## polar orthorhombic (Pca21) HfO2 with La on 3.12% of the cation sites and Nb on 3.12% of the cation sites, stress-free, one quasi-random Hf30LaNbO64 cell, uniform polarization reversal with oxygen crossing the cation planes, through Pbcm
DFT (LDA) results
remark: the same calculation in r2SCAN+rVV10 missed its lab check; real films switch at far lower fields
theoretical intrinsic coercivity from the steepest slope of the polarization-reversal path, forward: 18.7 MV/cm
intrinsic coercive field from the maximum slope of the switching path, backward: 20.2 MV/cm

## polar orthorhombic (Pca21) HfO2 with Ba on 3.12% of the cation sites and compensating vacancies on 1.56% of the O sites, (111) film at -2% biaxial strain, one quasi-random Hf31BaO63 cell, uniform polarization reversal through the tetragonal structure
DFT-r2SCAN results
remark: the same calculation in r2SCAN+rVV10 missed its lab check; the tetragonal structure is no minimum here, so the path may pass by others; real films switch at far lower fields
theoretical intrinsic coercivity from the steepest slope of the polarization-reversal path, forward: 28.6 MV/cm
intrinsic coercive field from the maximum slope of the switching path, backward: 11.7 MV/cm

## polar orthorhombic (Pca21) Hf₀.₅Zr₀.₅O₂ with Y on 12.5% of the cation sites and Ta on 12.5% of the cation sites, stress-free, one quasi-random Hf12Zr12Y4Ta4O64 cell, uniform polarization reversal with the polar and spacer layers swapping roles
DFT-r2SCAN results
remark: the same calculation in r2SCAN+rVV10 missed its lab check; another path to the same state is lower; real films switch at far lower fields
theoretical intrinsic coercivity from the steepest slope of the polarization-reversal path, forward: 8.6 MV/cm
intrinsic coercive field from the maximum slope of the switching path, backward: 11.4 MV/cm

## polar orthorhombic Hf₀.₅Zr₀.₅O₂ (space group 29) with cation-site Mg at 3.12% and compensating O vacancies on 1.56% of the O sublattice, (001) film at -3% biaxial strain, one quasi-random Zr16Hf15MgO63 cell, uniform polarization reversal through the tetragonal structure
DFT-r2SCAN results
remark: the same calculation in r2SCAN+rVV10 missed its lab check; real films switch at far lower fields
theoretical intrinsic coercivity from the steepest slope of the polarization-reversal path, forward: 12.1 MV/cm
intrinsic coercive field from the maximum slope of the switching path, backward: 10.9 MV/cm

## polar orthorhombic Hf₀.₅Zr₀.₅O₂ (space group 29) with cation-site Sc at 6.25% and compensating O vacancies on 1.56% of the O sublattice, (111) film at +1% biaxial strain, one quasi-random Hf15Zr15Sc2O63 cell, uniform polarization reversal through the tetragonal structure
DFT-r2SCAN results
remark: the same calculation in r2SCAN+rVV10 missed its lab check; real films switch at far lower fields
theoretical intrinsic coercivity from the steepest slope of the polarization-reversal path, forward: 11.2 MV/cm
intrinsic coercive field from the maximum slope of the switching path, backward: 10.4 MV/cm

## polar orthorhombic Hf₀.₅Zr₀.₅O₂ (space group 29) with cation-site Ga at 6.25% and compensating O vacancies on 1.56% of the O sublattice, (111) film at 0% biaxial strain, one quasi-random Hf15Zr15Ga2O63 cell, uniform polarization reversal with oxygen crossing the cation planes, through Pbcm
r2SCAN+rVV10 results
remark: this method missed its lab check; real films switch at far lower fields
theoretical intrinsic coercivity from the steepest slope of the polarization-reversal path, forward: 16.2 MV/cm
intrinsic coercive field from the maximum slope of the switching path, backward: 15.4 MV/cm

## polar orthorhombic (Pca21) HfO2, (011) film at +3% biaxial strain, uniform polarization reversal with the polar and spacer layers swapping roles
DFT-PBEsol results
remark: the same calculation in r2SCAN+rVV10 missed its lab check; real films switch at far lower fields
theoretical intrinsic coercivity from the steepest slope of the polarization-reversal path, forward: 9.1 MV/cm
intrinsic coercive field from the maximum slope of the switching path, backward: 9.1 MV/cm

## polar orthorhombic (Pca21) HfO2 with Ce on 18.8% of the cation sites, stress-free, one quasi-random Hf26Ce6O64 cell, uniform polarization reversal through the tetragonal structure
DFT (LDA) results
remark: the same calculation in r2SCAN+rVV10 missed its lab check; real films switch at far lower fields
theoretical intrinsic coercivity from the steepest slope of the polarization-reversal path, forward: 8.8 MV/cm
intrinsic coercive field from the maximum slope of the switching path, backward: 7.8 MV/cm